* MoReS₂Se₂, sheet, both in-plane lattice constants changed by +1%: PBE+SOC (remark: doubtful) work function Φ 4.71 eV
* NbMoS₂Se₂, sheet: MS2 (remark: doubtful) work function Φ 5.79 eV